First-principles data

Pb3Ge5 [R3m] | DFT (r2SCAN) | formation energy: 0.19 eV/atom
MgPd2Ga [Cmcm, #63] | DFT (r2SCAN) | density of states within about 0.2 eV of the Fermi level: 0.367 states/eV per atom
SrMgZn2Ge2 [C2/m, #12] | DFT (r2SCAN) | lattice constant a: 7.385 Å | lattice constant b: 4.277 Å | lattice constant c: 7.901 Å | density: 5.163 g/cm³ | mean distance to the nearest neighbour: 2.680 Å | mean distance from Sr to its 14 nearest neighbours: 3.453 Å
Cs5AgBr4 [I4/mmm, #139] | PET-MAD-S 1.6 (machine-learned potential) (remark: without LO-TO splitting) | highest zone-center phonon: 90 cm-1
Ag2ZnSiS2Te2 [Fmm2] | r2SCAN+SOC | volume: 25.2 Å³/atom
Ti2RhPtGa2 [P-6m2, #187], +2.4% biaxial strain in the (0001) plane, other dimensions held | BLYP | density of states within about 0.2 eV of the Fermi level: 0.639 states/eV per atom | energy relative to the unstrained cell: 18.79 meV/atom | mean in-plane stress, positive in tension: 7.551 GPa
LaCrO4 [I41/a, #88] | hybrid DFT (HSE06) | largest spin moment on one atom: 0.838 μB
V4Au [I4/m, #87] | PET-OMAD-S (machine-learned potential) | volume: 13.6 Å³/atom
YCu2Ga2 [I4/mmm] | MACE-MPA-0 (machine-learned potential) | lowest optical phonon at the zone centre (negative if imaginary): 98.61 cm⁻¹
LaCO3F [P-62m] | hybrid DFT (HSE06) | calculated smallest direct gap: 7.031 eV
Nb2Ti2CN2 [Imm2, #44] | vdW-DF2 | formation energy: -1.05 eV/atom
Zn2Hg2Se2STe [Pm, #6] | DFT (r2SCAN) | formation energy: -0.48 eV/atom
Cs5CuSb2 [R-3m, #166] | DFT (r2SCAN) | volume: 44.7 Å³/atom
Nb2VCN2 [Cm] | PET-OMat-S (machine-learned potential) (remark: without LO-TO splitting) | highest zone-center phonon: 651 cm-1
K4Li4SeS3 [I4mm] | DFT-PBEsol | static dielectric constant: 8.3
ScInSb2Te6 [Imm2] | DFT (r2SCAN) | formation energy: -0.35 eV/atom